compound	system	method	remark	free energy of the pre-reaction complex with respect to the isolated reactants at 25 °C [kJ/mol]	first transition-state free energy referenced to the reactants at infinite separation (silicon–fluorine bond formation, 25 °C) [kJ/mol]	G(first intermediate, adduct) − G(separated reactants) at 25 °C [kJ/mol]	Gibbs free energy of the second intermediate (bond cleaved, new group on the central atom) relative to the separated reactants at 25 °C [kJ/mol]	relative Gibbs energy of the post-reaction complex (25 °C, separated reactants as zero) [kJ/mol]
aqueous-phase reaction of F⁻ with Si(SiH$_{3}$)$_{2}$(OH)-SiH$_{3}$ (Si cluster model) that breaks the Si-Si bond	1 M etchant, 6 more waters treated explicitly, associative channel	ωB97M-V/SMD//B3LYP-D4	this method missed its lab check	14.2	44.3	27.8	51.7	-70.7